Calculated properties

When an O atom (bonded to 2 In and 1 Ga at 1.82 to 2.18 Å) in a-InGaZnO4 at a low density of 5.53 g/cm³ (pristine, quenched model 4) is calculated with LAK on r²SCAN geometries (remark: such values missed their lab check; a learned potential made the glass), the ¹⁷O quadrupole coupling C_Q (eQV_zz/h) is 3.66 MHz.